Simulation summary

- FeCo3Pd3 (Imm2), (100) surface, 4.0 Å film: GGA-PBEsol net moment 1.42 μB per atom
- AlCo2Mn (Fm-3m, no. 225): r2SCAN meta-GGA net moment 1.04 μB per atom [experiment: saturation moment per atom 1.01 μB (L2_1 Heusler)]
- UPdGa (P-62m), (10-10) surface, 5.9 Å film: DFT-LDA net moment 0.90 μB per atom
- MnSnNi6 (Fm-3m): r2SCAN meta-GGA net moment 0.78 μB per atom